First-principles data

Formula  Case  Method  Remark  Result
gas-phase oxidative addition Rh(C2H4)Cp + SiH2Cl2 → Rh(SiH2Cl)(C2H4)CpCl  -  PBE0-D3(BJ)//ωB97X-D3(BJ)  the same calculation in ωB97M-V missed its lab check on transition metals' reaction enthalpies  enthalpy change from reactants to products at 298 K -132.5 kJ mol⁻¹
gas-phase reaction Al(acac)I2 → Al(CH3C(O)CHC(CH2)O)I2 + H  acac: acetylacetonate  rev-vdW-DF2//PBE0-D3(BJ)  not checked against measurements  molar enthalpy of reaction at 298 K 379.5 kJ mol⁻¹
gas-phase ligand-exchange reaction MoF5 + Zn(C2H5)2 → Mo(C2H5)F4 + Zn(C2H5)F  -  PW6B95-D3(BJ)//ωB97X-D3(BJ)  not checked against measurements  enthalpy change from reactants to products at 298 K -54.4 kJ mol⁻¹
the gas-phase reaction Hf(NiPr2)4 → Hf(NHiPr)(NiPr2)3 + propene  -  ωB97M-V//PBE0-D3(BJ)  not checked against measurements  reaction enthalpy change, ΔH_rxn (298 K) 27.8 kJ mol⁻¹; ΔrG (298 K, 1 bar) -36 kJ mol⁻¹; ΔrG (500 K, 1 bar) -78 kJ mol⁻¹; ΔrG (700 K, 1 bar) -119 kJ mol⁻¹
the gas-phase reaction O2 → 2 O  -  CCSD(T)//PBE0-D3(BJ)  not checked against measurements; the program warned about an electronic state  molar enthalpy of reaction at 298 K 478.1 kJ mol⁻¹
gas-phase reaction Hf(MeCp)2(CH3)2 + Si(O)(OSiH3)2 → Hf(OSi(CH3)(OSiH3)2)(MeCp)2(CH3)  second reactant: a molecular model of a silanone, which is an Si=O; surface modeled: silica  r2SCAN-D4//ωB97X-D3(BJ)  not checked against measurements  enthalpy change from reactants to products at 298 K -396.8 kJ mol⁻¹
the gas-phase addition RuO4 + N2H4 → RuO3(NH2NH)(OH)  -  PW6B95-D3(BJ)//ωB97X-D3(BJ)  not checked against measurements; a species has a lower, rearranged form  enthalpy change from reactants to products at 298 K -8.4 kJ mol⁻¹
gas-phase ligand exchange Ni(CH2CHCH2)Cp + SiH2Cl2 → NiCpCl + SiH2ClCH2CHCH2  -  r2SCAN-D4//ωB97X-D3(BJ)  not checked against measurements  enthalpy change from reactants to products at 298 K 52.0 kJ mol⁻¹
gas-phase reaction Ge(iBu)Cl3 → GeHCl3 + Me2C=CH2  -  ωB97M(2)//PBE0-D3(BJ)  not checked against measurements  reaction enthalpy change, ΔH_rxn (298 K) 126.4 kJ mol⁻¹
gas-phase reaction SiCl3(NEtMe) → SiHCl3 + MeN=CHMe  -  ωB97M-V//PBE0-D3(BJ)  not checked against measurements  reaction enthalpy change, ΔH_rxn (298 K) 150.1 kJ mol⁻¹; ΔrG (298 K, 1 bar) 101 kJ mol⁻¹; ΔrG (500 K, 1 bar) 65 kJ mol⁻¹; ΔrG (700 K, 1 bar) 30 kJ mol⁻¹
gas-phase reaction InH2Br → InH + HBr  -  PBE0-D3(BJ)  not checked against measurements  reaction enthalpy change, ΔH_rxn (298 K) 146.0 kJ mol⁻¹; entropy change of the reaction at 298 K and 1 bar 119 J/(mol K)
gas-phase reaction TiEt(NMe2)3 → TiH(NMe2)3 + C2H4  -  r2SCAN-D4//PBE0-D3(BJ)  not checked against measurements  reaction enthalpy change, ΔH_rxn (298 K) 125.7 kJ mol⁻¹